Relaxed structures from a DFT study of interstitial H in amorphous In2O3 (in cells of 150 atoms)

They can include metastable forms and reference structures, such as a clean host or a free molecule. Learned potentials proposed many of the starting structures, and made any amorphous part.

A periodic cell (HIn60O90, charge +1), relaxed in HSE06:
151
Lattice="12.582 0 0 0 12.582 0 0 0 12.582" pbc="T T T"
O 6.109 0.886 0.016
O 10.693 1.089 0.105
In 3.768 8.127 0.096
In 6.208 5.74 0.249
In 4.988 11.476 0.337
O 7.706 8.383 0.443
O 3.048 12.401 0.351
O 10.767 3.682 0.477
O 0.399 9.885 0.495
In 11.534 11.803 0.504
In 8.645 3.818 0.627
O 6.292 3.678 0.846
O 11.843 6.499 0.84
In 9.529 6.897 0.77
O 4.177 6.075 0.882
O 1.271 4.539 0.953
O 8.895 11.527 0.979
H 1.891 7.904 1.254
O 4.8 9.465 1.378
O 8.335 1.979 1.63
O 1.208 1.744 1.758
In 5.714 1.9 1.823
In 11.711 2.418 1.776
O 9.947 8.872 1.913
O 9.078 5.351 2.06
O 6.483 6.335 2.219
O 1.996 8.088 2.215
In 6.58 8.458 2.295
O 4.923 12.378 2.284
In 0.67 6.127 2.445
O 11.402 11.39 2.503
In 2.757 0.263 2.593
In 0.365 9.72 2.67
O 2.127 10.856 2.731
O 3.816 2.246 2.847
In 1.981 3.398 2.949
In 9.155 10.911 2.942
In 4.444 6.07 3.042
O 12.411 4.051 3.131
O 2.497 5.4 3.238
In 3.57 9.476 3.324
O 7.058 10.253 3.306
O 10.91 1.609 3.504
O 12.297 7.817 3.453
In 8.727 1.847 3.602
O 4.899 7.989 3.655
O 6.454 1.653 3.78
In 7.972 5.603 3.823
O 8.032 7.762 3.929
In 10.212 8.128 3.885
In 6.044 12.035 4.002
O 8.431 12.509 4.228
In 11.966 12.56 4.247
O 5.526 4.82 4.338
O 1.466 0.401 4.506
O 8.892 3.642 4.547
O 10.076 6.13 4.662
O 12.545 10.525 4.669
O 4.065 11.08 4.74
In 4.967 2.822 4.761
In 11.239 4.413 4.817
O 9.538 10.023 4.795
O 2.575 3.23 5.029
O 2.255 8.822 5.119
In 7.24 9.201 5.275
O 0.404 5.575 5.381
In 0.478 7.635 5.5
In 1.875 10.937 5.57
O 6.637 11.226 5.897
O 4.56 1.16 5.976
O 11.135 8.24 5.969
O 7.8 5.656 6.067
O 10.754 12.475 6.105
In 2.341 1.533 6.195
O 5.634 7.937 6.334
In 8.509 12.309 6.33
In 2.002 4.699 6.386
In 5.676 5.588 6.363
In 11.058 10.297 6.354
O 3.602 5.96 6.531
O 6.14 3.41 6.6
In 8.318 3.632 6.619
In 9.51 6.911 6.554
O 10.754 3.65 6.727
In 3.438 8.008 6.765
In 4.668 11.593 6.774
O 8.326 8.553 6.96
O 2.616 12.275 7.075
O 0.396 10.851 7.217
O 8.792 1.636 7.311
In 11.094 1.552 7.502
O 0.616 1.695 7.507
O 1.219 7.718 7.495
O 3.629 9.912 7.5
O 3.236 2.975 7.737
In 5.13 2.006 7.911
In 6.709 8.05 8.121
O 8.536 11.394 8.131
O 0.843 4.641 8.165
O 6.001 6.024 8.44
O 10.321 6.503 8.371
O 5.48 12.499 8.448
O 10.876 9.651 8.528
In 0.426 9.364 8.618
In 1.176 12.443 8.637
O 8.657 4.17 8.7
In 11.085 4.585 8.688
O 3.276 7.617 9.135
O 11.618 0.12 9.204
In 1.812 3.097 9.28
In 1.242 6.428 9.343
O 5.86 9.548 9.281
O 10.698 2.602 9.41
In 8.472 2.16 9.494
O 6.327 2.36 9.518
In 3.71 9.659 9.534
In 10.04 11.316 9.626
In 6.944 11.524 9.571
In 9.908 8.114 9.667
In 4.48 6.104 9.836
O 7.884 7.4 9.789
O 1.712 10.673 9.761
O 2.215 1.164 9.957
In 7.576 5.351 9.951
O 0.187 8.051 10.115
O 2.685 5.038 10.25
O 12.068 5.476 10.319
O 8.567 0.21 10.424
O 8.61 9.812 10.435
In 11.704 1.463 10.883
O 5.751 4.809 10.921
In 6.793 8.848 11.142
O 0.613 2.931 11.206
O 5.31 7.4 11.428
In 5.792 2.725 11.49
O 8.134 2.683 11.508
O 10.866 10.775 11.481
O 6.38 10.895 11.549
O 3.577 9.953 11.586
O 10.353 7.976 11.727
O 0.514 0.082 11.943
In 1.779 10.994 11.876
O 8.23 5.607 12.027
In 2.114 1.569 12.106
O 3.689 2.949 12.127
In 12.498 8.044 12.13
In 12.251 4.714 12.166
O 1.939 7.218 12.268
In 2.887 4.902 12.359
In 8.377 0.72 12.501
In 9.306 9.774 12.479
